crystal	symmetry	case	theory	remark	result	expt.
SnS2	No. 166	(10-10) in-plane biaxial strain of +1.5%	r2SCAN+D3(BJ)	-	volume per atom 24 Å3/atom	-
Nb6MoPd	No. 65	-	r²SCAN	-	volume per atom 17 Å3/atom	-
Mn6FeGaO2	No. 225	-	BLYP	-	density of states N(E) averaged over approximately EF ± 0.2 eV 0.569 states/eV per atom; spin polarization near the Fermi level 0.43 %; largest single-site spin moment (m_max) 3.164 Bohr magnetons	-
MnCuNi2Al4	No. 123	-	PBEsol	-	density of states N(E) averaged over approximately EF ± 0.2 eV 0.417 states/eV per atom; spin polarization near the Fermi level -5.22 %; Hill shear modulus 72.52 GPa; VRH Young's modulus 186.8 GPa; elastic tensor component C11 271.5 GPa; elastic tensor component C12 53.23 GPa	-
Hf2TiPd2Ni2Sb4	No. 6	pressure: 16 GPa	r²SCAN	-	density of states N(E) averaged over approximately EF ± 0.4 eV 0.341 states/eV per atom	-
FeWP2	No. 187	-	MACE-MPA-0 (machine-learned potential)	-	volume per atom 13 Å3/atom	-
Mo4CrSi3	No. 140	-	PBEsol	-	density of states N(E) averaged over approximately EF ± 0.4 eV 0.698 states/eV per atom	-
ZnNbVO6	Cm	-	HSE06	-	mean distance between the niobium site and the 6 closest atoms 2.013 Å	-
NiBiNO	No. 129	pressure: 3 GPa	N12	-	density of states N(E) averaged over approximately EF ± 0.2 eV 0.245 states/eV per atom	-
B2 CoFe	No. 221	+0.8% [001] uniaxial strain	HSE06	-	density of states N(E) averaged over approximately EF ± 0.2 eV 0.160 states/eV per atom; spin polarization near the Fermi level 46.34 %; largest single-site spin moment (m_max) 3.290 Bohr magnetons	unstrained CoFe (CuZn type, Pm-3m): ordered moment = 3 μB (for Fe, ordered state)
Sn2GeTe3	No. 15	-	r²SCAN	doubtful: the gap is so narrow that the bands may be crossed or inverted	calculated bandgap energy 0.1 eV	-
SrCrMoO6	No. 8	-	HSE06	-	largest single-site spin moment (m_max) 1.824 Bohr magnetons	-
monoclinic AlNbO4	No. 12	shear strain of +1.5% between the [100] and [010] directions	HSE06	-	calculated bandgap energy 5.2 eV	-
MgRuCo2C	No. 123	-	r²SCAN	-	volume per atom 12 Å3/atom	-
Hg4SSe2Te	No. 121	-	TM	-	volume per atom 30 Å3/atom	-
Hf3PtS2Se6	P2/m	-	rev-vdW-DF2	-	volume per atom 23 Å3/atom	-